DFT results

- In3N2P (No. 36), point defect Cd_In (site 3 of 3), 1 out of 12: HSE06 DOS near E_F (about ±0.4 eV) 0.095 states/eV per atom
- MnPd9Ni2 (No. 123): N12 DOS near E_F (about ±0.4 eV) 1.409 states/eV per atom, spin polarisation in the vicinity of the Fermi level -26.43 %, largest local spin magnetic moment μ_spin 3.803 μB
- Ti3Nb2Ge3 (No. 193), point defect Nb_Ti^{0}, supercell of 32 atoms: HSE06 DOS near E_F (about ±0.4 eV) 0.523 states/eV per atom
- spinel ZnV2O4: HSE06 (remark: not the ground state) DOS near E_F (about ±0.4 eV) 0.005 states/eV per atom, largest local spin magnetic moment μ_spin 1.659 μB; vs measured: ordered moment = 0.8 μB (for V)
- Ti4Co7Ge3Si3 (No. 160), point defect V_Ti^{0} (12-fold site), supercell of 34 atoms: r2SCAN DOS near E_F (about ±0.4 eV) 0.508 states/eV per atom
- Au3Cu2Ge (No. 123), point defect Sb_Ge, 1 out of 4: r²SCAN+SOC (remark: doubtful) DOS near E_F (about ±0.4 eV) 0.333 states/eV per atom
- Ti3FeN (No. 63): HSE12 DOS near E_F (about ±0.4 eV) 0.289 states/eV per atom
- Ti2B3 (C2/c), C substituting for B (site 3 of 3), 1 in 30: PBEsol DOS near E_F (about ±0.4 eV) 0.327 states/eV per atom
- Ir4Cu3Ni (Fmm2): TM DOS near E_F (about ±0.4 eV) 1.024 states/eV per atom
- LaScRhSi2 (No. 119), point defect V_Rh^{0}, supercell of 25 atoms: r²SCAN+rVV10 DOS near E_F (about ±0.4 eV) 0.410 states/eV per atom
- CrFe2AlC (No. 123): r²SCAN+rVV10 DOS near E_F (about ±0.4 eV) 0.702 states/eV per atom, spin polarisation in the vicinity of the Fermi level -39.72 %, largest local spin magnetic moment μ_spin 2.031 μB
- 4Hc-TaSe2, point defect Sc_Ta (site 1 of 2), 1 out of 12: r²SCAN+rVV10 DOS near E_F (about ±0.4 eV) 0.614 states/eV per atom
- ordered TaW0.5Mo0.5S4 (No. 44), point defect O_S (site 3 of 4), 1 out of 16: r²SCAN+D3(BJ) DOS near E_F (about ±0.4 eV) 0.284 states/eV per atom
- La2Au3AgSi4 (No. 115), point defect Pd_Au (5-fold site), 1 out of 12: HSEsol DOS near E_F (about ±0.4 eV) 0.271 states/eV per atom
- Ag2HgSnSe2Te2 (Fmm2): HSE06 DOS near E_F (about ±0.4 eV) 0.057 states/eV per atom
- ordered NbNiGe0.5Si0.5 (No. 99), point defect He_i^{0}, supercell of 24 atoms: AM05 DOS near E_F (about ±0.4 eV) 0.639 states/eV per atom